At the HSE06 level, tetragonal Zr9Pt11 (I4/m) (at the r2SCAN equilibrium geometry) shows a G/A (ballistic) across (001) of 0.304 ×10¹⁵ S/m², a G/A (ballistic) across (100) of 0.269 ×10¹⁵ S/m², a G/A (ballistic) across (110) of 0.265 ×10¹⁵ S/m², a G/A (ballistic) across (101) of 0.297 ×10¹⁵ S/m² and a G/A (ballistic) across (111) of 0.291 ×10¹⁵ S/m². At the PBEsol level, hexagonal Zr2NiAs2 (P63/mmc) (at the r2SCAN equilibrium geometry) shows a G/A (ballistic) across (0001) of 0.166 ×10¹⁵ S/m², a G/A (ballistic) across (10-10) of 0.161 ×10¹⁵ S/m², a G/A (ballistic) across (11-20) of 0.159 ×10¹⁵ S/m² and a G/A (ballistic) across (10-11) of 0.162 ×10¹⁵ S/m². At the TASK level, orthorhombic TiNi2Cu (Pmmn) (a < b setting) (remark: not checked against measurements) shows a G/A (ballistic) across (111) of 0.629 ×10¹⁵ S/m² and a ballistic conductance per area, mean over all planes of 0.636 ×10¹⁵ S/m². According to PBEsol, orthorhombic Sc3Ni2Si3 (Cmcm) (r²SCAN geometry, a < b < c setting) has a G/A (ballistic) across (111) of 0.313 ×10¹⁵ S/m². According to r2SCAN, MnP-type NiSi (Pnma) (remark: not checked against measurements) has a G/A (ballistic) across (111) of 0.612 ×10¹⁵ S/m² and a ballistic conductance per area, mean over all planes of 0.598 ×10¹⁵ S/m². According to r2SCAN, cubic LiPd2Sn (Fm-3m) (remark: not checked against measurements; the lattice has imaginary phonons at 295 K in one or more functionals) has a G/A (ballistic) across (001) of 0.908 ×10¹⁵ S/m², a G/A (ballistic) across (110) of 0.899 ×10¹⁵ S/m², a G/A (ballistic) across (111) of 0.917 ×10¹⁵ S/m² and a ballistic conductance per area, mean over all planes of 0.906 ×10¹⁵ S/m². According to TASK, Ti2InC (P63/mmc) (remark: not checked against measurements) has a G/A (ballistic) across (0001) of 0.140 ×10¹⁵ S/m², a G/A (ballistic) across (10-10) of 0.463 ×10¹⁵ S/m², a G/A (ballistic) across (11-20) of 0.434 ×10¹⁵ S/m², a G/A (ballistic) across (10-11) of 0.458 ×10¹⁵ S/m² and a ballistic conductance per area, mean over all planes of 0.377 ×10¹⁵ S/m². According to HSE06, Y2Au2In (P4/mbm) (r2SCAN structure) has a G/A (ballistic) across (001) of 0.627 ×10¹⁵ S/m², a G/A (ballistic) across (100) of 0.293 ×10¹⁵ S/m², a G/A (ballistic) across (110) of 0.283 ×10¹⁵ S/m², a G/A (ballistic) across (101) of 0.600 ×10¹⁵ S/m² and a G/A (ballistic) across (111) of 0.576 ×10¹⁵ S/m².